Calculated properties

Task: estimate the DFT-r2SCAN result for a complex of aluminum replacing hafnium and lanthanum replacing hafnium in monoclinic hafnium oxide (charge -2) (remark: such values missed their lab check).
Answer: initial-state O 1s core-level shift ΔEB with respect to the perfect crystal for the atom at 1.0 Å from the defect centre -1.14 eV, initial-state O 1s core-level shift ΔEB with respect to the perfect crystal for the atom at 2.0 Å from the defect centre -0.45 eV, initial-state O 1s core-level shift ΔEB with respect to the perfect crystal for the atom at 2.3 Å from the defect centre -0.55 eV, initial-state O 1s core-level shift ΔEB with respect to the perfect crystal for the atom at 2.6 Å from the defect centre -0.52 eV, initial-state O 1s core-level shift ΔEB with respect to the perfect crystal for the atom at 3.1 Å from the defect centre -0.66 eV and O 1s binding energy shift from the defect-free crystal in the initial-state approximation, for one atom 3.2 Å from the defect centre (lower value of 2 site types at this distance) -0.73 eV

Q: What does HSE06 on r2SCAN geometries give for a Ga atom (bonded to 4 O; 3.66 Å from the defect) at interstitial H (charge -1; as H on metal; nearest metals Zn at 1.6 Å, Zn at 1.6 Å, Ga at 2.7 Å, Ga at 3.0 Å and Ga at 3.4 Å) in amorphous GaZnO_x (Ga/Zn = 1/1) (remark: such values missed their lab check; a learned potential made the glass; usually not the lowest form at this charge; includes a lasting rearrangement of the glass)?
A: The ⁷¹Ga quadrupole coupling constant (C_Q) is -18.3 MHz.

Task: estimate the PBEsol ΔSCF on r2SCAN+rVV10 geometries result for a Cl atom (bonded to 2 Zn of the surface; accepting an H bond from O) of reacted HCl (split into Cl (on Zn) and H (on O)) on (0001)-oriented wurtzite-phase ZnO, surface-hydroxylated to 5.6 bridging OH groups/nm² (coverage 0.92 per nm²) (remark: not checked against measurements; the slab has an unscreened polarization field; other products may be lower).
Answer: Cl 2p3/2 BE shift (reference: Cl attached to H in HCl vapor) -5.47 eV

Task: estimate the DFT-r2SCAN result for a complex of sodium replacing cadmium and a tellurium vacancy in CdTe (cadmium telluride) (charge -1) (remark: such values missed their lab check, which had only other elements).
Answer: Cd 3d ΔBE (initial state, defective minus perfect crystal, 4-atom average at 4.9 Å from the defect center) -0.37 eV and Te 3d ΔBE (initial state, defective minus perfect crystal, 2-atom average at 5.4 Å from the defect center) -0.29 eV

Q: What does HSE06 ΔSCF on r2SCAN+rVV10 geometries give for a C atom (in C9H24HfN3; bonded to 2 H, N and C; one of 3 alike) of the adsorbed product of the step Hf(NEtMe)4 → Hf(NEtMe)3* + NEtMe* on bare α-quartz SiO2(0001), closed by siloxane bridges (coverage 0.70 per nm²) (remark: not checked against measurements; the product may have lower forms)?
A: The C 1s chemical shift referenced to the carbon atom bonded to 2 H, N and C in the free tetrakis(ethylmethylamido)hafnium molecule is 0.14 eV.

Q: What does r2SCAN+rVV10 give for the reaction NH2* + H2O2 → OOH* + NH3 (surface group's replacement) on AlN(10-10) slab whose top Al atoms each carry one NH2 and whose top N atoms each carry one H (0.93 nm² cell) (remark: not checked against measurements; other bonds change too)?
A: The overall reaction energy ΔE (isolated reactants → isolated products) is -0.82 eV and the net energy change for adsorption plus surface reaction, starting from separated reactants and excluding product desorption is -0.15 eV.

Q: What does DD-PBE0 on HSE06 geometries give for a complex of calcium replacing yttrium and calcium replacing yttrium in cubic yttrium oxide in #206 (charge -1, spin 1/2, on the Y site with 6 O at a mean 2.28 Å and the Y site with 6 O at a mean 2.28 Å, about C1 symmetry) (remark: this charge is never the stable one)?
A: The net spin magnetization summed over all Ca sites is 0.00 electrons, the net spin magnetization summed over all O sites is 1.02 electrons and the net spin magnetization summed over all Y sites is -0.02 electrons.

Task: estimate the HSE06//r2SCAN+rVV10 result for 4H-SiC(11-20) + 14.9 HCl/nm² (adsorbed on the bare surface) (1.07 nm² cell) (remark: a rebuilt layer, which a real surface needn't reach; r2SCAN+rVV10 missed its lab check on level shifts).
Answer: ΔV_vac relative to the unmodified surface, referenced to the bulk-like potential in the slab interior 1.00 eV

Task: estimate the rev-vdW-DF2 result for Al(C2H5)3 adsorbed on the I-precovered Al-terminated θ-CuAl2(001) surface (6.2 I atoms/nm²) (1.46 nm² cell).
Answer: length of the longest Al-C bond within the adsorbed species 1.99 Å and C–C bond length in the adsorbate 1.54 Å

Task: estimate the DD-r2SCAN result for a complex of nitrogen replacing oxygen and nitrogen replacing oxygen in rhombohedral lanthanum aluminate (in its lowest form at each charge) (remark: rough, as the host's stress is far from linear; depends on the cell's size; not checked against measurements).
Answer: d(ET − EV)/dp, +4/+3 level -32 meV/GPa and pressure derivative of the (+4/+3) level depth below the conduction-band minimum 24 meV/GPa

Q: What does optB88-vdW//rev-vdW-DF2 give for CH3CH(CH3)OH adsorbed on Mo(110) precovered with 1.1 PhMe per nm² (1.75 nm² cell) (remark: the same calculation in rev-vdW-DF2 missed its lab check on clean surfaces; the clean surface's cell may differ in width)?
A: The adsorption energy penalty vs. the clean surface (positive = weaker binding) is 0.09 eV.

Task: estimate the DFT-r2SCAN result for an O atom (bonded to 4 In; 3.62 Å from the defect) at interstitial H (charge -1; as a hydroxyl; nearest metals In at 2.5 Å, In at 2.7 Å, In at 2.8 Å, In at 2.9 Å and In at 2.9 Å) in In2O3 in the amorphous phase (remark: not checked against measurements; a learned potential made the glass; it may ionize in a larger cell; metals trap two of the electrons, and in HSE06 such forms are almost never as stable as charge +1; includes a lasting rearrangement of the glass; without the cell's charged background, about 0.2 eV higher per unit of positive charge; with the core hole its sign may differ).
Answer: O 1s binding energy shift in the initial-state approximation, relative to the O mean in the pristine film 0.19 eV and initial-state O 1s core-level binding energy shift relative to the same atom in the defect-free structure -0.24 eV

Task: estimate the LAK on r2SCAN geometries result for an In atom (neighbours O at 2.14, 2.14, 2.15, 2.21 and 2.29 Å; nearest metal Ga at 3.20 Å; 3.0 Å from the defect) at an O vacancy holding one H (charge 0; as H on metal; the missing O was bonded to 1 In and 2 Ga; nearest metals Ga at 1.7 Å, In at 2.1 Å, Ga at 2.4 Å, In at 3.0 Å and Ga at 3.6 Å) in amorphous InGaO_x (In/Ga = 1/2) (remark: not checked against measurements; a learned potential made the glass; it may ionize in a larger cell; the isotropic part lacks core polarization; this form is never the stable one in HSE06).
Answer: isotropic hyperfine parameter a for In-115 586 MHz, principal hyperfine parameter Aii of ¹¹⁵In (smallest in magnitude) 565 MHz, intermediate-magnitude principal value of the ¹¹⁵In hyperfine tensor 569 MHz and strongest principal hyperfine coupling to the indium-115 nucleus 624 MHz

Task: estimate the rev-vdW-DF2 result for Ni(tmeda) adsorbed on Ni/Si-terminated NiSi(010) (axes b < a < c) (tmeda: tetramethylethylenediamine).
Answer: shortest Ni–Si bond length between adsorbate and surface 2.19 Å, shortest nickel-nickel bond from adsorbate to surface 2.49 Å, shortest N–Si bond length between adsorbate and surface 2.18 Å, d(Ni–N) in the adsorbate 2.08 Å, length of the longest C-N bond within the adsorbed species 1.50 Å and C–C bond length in the adsorbate 1.53 Å

Q: What does DFT-r2SCAN give for the recoil ejection of SiCl from the surface of β-Si3N4(0001) slab with 6.0 Cl atoms and 6.0 NH groups per nm² (kick along the outward normal to the group SiCl as a whole, which has 3 Si-N bonds to the surface and whose Si lies 1.80 Å below the highest atom, 1.50 nm² cell at 0 K) (remark: not checked against measurements)?
A: The frozen-geometry removal energy E_rem of neutral SiCl is 12.67 eV.

Q: What does rev-vdW-DF2 give for SiCl4 adsorbed on Si-terminated PtSi(011) (axes b < a < c) precovered with 5.1 Cl per nm² (1.58 nm² cell)?
A: The d(Cl–Si) in the adsorbate is 2.04 Å.

Task: estimate the transition-state theory on PBEsol result for a single Au adatom at an A step (with a square microfacet) of Zr(0001) (remark: the same calculation in r2SCAN+rVV10 missed its lab check on barriers; the prefactor is assumed, and may be tenfold off).
Answer: step-edge exchange rate per path for adatom descent at 25 °C 2e+08 s⁻¹, step-edge exchange rate per path for adatom descent at 100 °C 1.2e+09 s⁻¹, step-edge exchange rate per path for adatom descent at 250 °C 8.9e+09 s⁻¹ and step-edge exchange rate per path for adatom descent at 400 °C 2.7e+10 s⁻¹

Task: estimate the r2SCAN+rVV10 result for the etch step Cl(g) → Cl (on the site's own Si), with the surface's Ge-Si parted (the first reaction of Cl• near the Si-Si back bond of (*Ge)(*Si)SiCl2; once the site has reacted with 1 Cl2; Ge in place of one of the site's Si neighbours) on Si(100)-(2×1), with one Cl on each dimer atom (1.18 nm² cell) (remark: not checked against measurements; includes the strain of a crowded layer; without the halogen atom's spin-orbit coupling).
Answer: adsorption energy ΔE_ads of the unreacted species (more negative = more strongly bound) -0.43 eV and ΔE_rxn from isolated reactants to product -2.64 eV

Q: What does rev-vdW-DF2 give for subsurface N_i in Ru(10-11) (1.5 N atoms/nm², most stable site up to 2.15 Å deep) (remark: this method missed its lab check on pure metals)?
A: The E_abs = E(host + N) − E(host) − [E(NH3, gas) − 3/2 E(H2, gas)] is 1.75 eV and the energy with respect to surface-adsorbed N is 2.10 eV.

Q: What does HSE06//r2SCAN+rVV10 give for the reaction OH(surface) + 1/2 Cl2(g) → Cl(surface) + 1/2 O2(g) + 1/2 H2(g) on (10-10) surface of GaN, capped with one OH per top-layer Ga and one H per top-layer N, in which 4.1 OH per nm² have been replaced by Cl (0.99 nm² cell) (remark: not checked against measurements)?
A: The ΔEr averaged over coverage from 0 to this value is 1.16 eV.

Task: estimate the HSE06 ΔSCF on r2SCAN+rVV10 geometries result for a surface Ga atom (bonded to 3 O, and to N of the adsorbate; 1.1 Å below the adsorbate-free surface's top heavy atom) beside the adsorbed product of the step Hf(NMe2)3* → Hf(NMe2)2* + NMe2* (earlier: Hf(NMe2)4 dissociates at its bond to NMe2) on bare amorphous InGaZnO4 (coverage 0.86 per nm²) (remark: its lab check passed, but had no case like this; one small patch, and a learned potential made the glass; its calibration, in a metal, may not carry over; the product may have lower forms).
Answer: Ga 2p3/2 BE (vs. E_vac of the adsorbate-free surface, one-point calibration to experiment) 1123.15 eV

Task: estimate the G0W0 from r2SCAN + r2SCAN relaxation energies result for lead replacing lithium in ferroelectric lithium tantalate (remark: spin-orbit coupling matters here, and is left out; the host's gap is unsure; not converged with the cell's size; not checked against measurements).
Answer: transition level ε(+1/+3) measured from the VBM 2.47 eV

Task: estimate the r2SCAN on r2SCAN+rVV10 geometries result for an N atom (in C4H13AlN; bonded to 3 C and Al) of the adsorbed product of the step O-H* + AlH3(NEtMe2) → O-AlH2(NEtMe2)* + H2 on hydroxylated α-Al2O3 (0001) facet with bridge-bonded OH at a surface concentration of 15.3/nm² (coverage 0.73 per nm²) (remark: the product may have lower forms).
Answer: initial-state Bader charge of N (no core hole) -1.21 e, q_Bader(N) with the core hole (hole charge included) -1.18 e and adsorbate's uptake of Bader electrons in response to core ionisation (overstates the charge transfer) 0.10

Q: What does r2SCAN+rVV10 + harmonic transition-state theory on rescaled rev-vdW-DF2 geometries and vibrations give for inward diffusion of Cl at the Si-terminated C54-TiSi2(111) surface (axes a < b < c, 1.5 Cl atoms/nm², from its most stable site on the surface to that 2.15 to 4.3 Å deep) (remark: not checked against measurements; the clean surface is partly reconstructed; the saddle leads to a state with a displaced host atom)?
A: The lg(k/s⁻¹) at 200 °C is -44.1, the lg(k/s⁻¹) at 300 °C is -34.3 and the lg(k/s⁻¹) at 400 °C is -27.4.